initially bare 4H-SiC(11-20) after adsorption of 3.7 HCl per nm², 1.07 nm² cell; r2SCAN+rVV10 (remark: from a provisional projection); initial mean ICOHP of intact Si–C backbonds, surface Si later bonded to 1 added Cl -8.46 eV; post-modification mean ICOHP of surviving back bonds to C at surface Si bonded to 1 added Cl -7.39 eV
diamond(100)-(2×1), with one H on each dimer atom, after replacing 4.0 H per nm² by F, 1.01 nm² cell; r2SCAN+rVV10 (remark: from a provisional projection); initial-state average ICOHP of the back bonds to C left unbroken, for surface C that gains 1 added F neighbors -10.07 eV; post-modification mean ICOHP of surviving C-C back bonds at surface C bonded to 1 added F -10.38 eV